DFT results

Q: What does RPBE//r2SCAN+rVV10 give for structurally rearranged OH-functionalized amorphous SiO2 that has adsorbed 0.7 HCl molecules per square nanometer (1.45 nm² supercell) (remark: a rebuilt layer, which a real surface needn't reach; one patch of a glass that a learned potential made)?
A: The change in vacuum level on surface modification, aligned to the potential in the slab interior is 0.34 eV.

Q: What does r2SCAN+rVV10 give for GaN(0001), with three F for every four top Ga atoms, after replacing 5.7 N per nm² by 3 F each (1.05 nm² supercell) (remark: a rebuilt layer, which a real surface needn't reach; the polar slab has an unscreened field)?
A: The change in vacuum level on surface modification, aligned to the potential in the slab interior is 0.72 eV.

Task: estimate the r2SCAN+rVV10 result for initially bare MgO(100) with 5.7 O per nm² removed and 2 Br put in place of each (1.41 nm² supercell) (remark: a rebuilt layer, which a real surface needn't reach).
Answer: change in vacuum level on surface modification, aligned to the potential in the slab interior 2.38 eV

Q: What does RPBE//r2SCAN+rVV10 give for the 4H-SiC(000-1) surface with every top C atom bearing one H, once 2.0 HF/nm² have been adsorbed (0.98 nm² supercell) (remark: a rebuilt layer, which a real surface needn't reach; on the hexagonally stacked one of this polytype's two terraces; r2SCAN+rVV10 missed its lab check on level shifts)?
A: The change in vacuum level on surface modification, aligned to the potential in the slab interior is 0.98 eV.